DFT results

HSE12 gives Rb2LiAuH6 (space group I4/mmm) a theoretical electronic band gap of 3.94 eV.

HSE06+D3 predicts that CO2 (space group P42/mnm) has a theoretical electronic band gap of 8.32 eV.